Simulation summary

hexagonal CuLa₃Se₇Sn [P6₃, hexagonal], -1.5% axial strain in the [112̄0] direction / PET-MAD-S 1.6+D3(BJ) (machine-learned potential) (remark: without LO-TO splitting) / top optical phonon 254 cm-1
cubic BiMnRu₂ [Fm3̄m, cubic] / PBEsol / energy of formation 0.3 eV/atom
Cu2ZnSiS4 [Pmn21], at 2.5 GPa / r2SCAN / static permittivity 9
AgRhGeS4 [Imma] / PET-OMAD-S (machine-learned potential) / lowest optical phonon at the zone centre (negative if imaginary) 82.59 cm⁻¹ / mean lattice thermal conductivity at 300 K 4.191 W/(m K) / mean lattice thermal conductivity at 300 K with a single isotope of each element 4.234 W/(m K)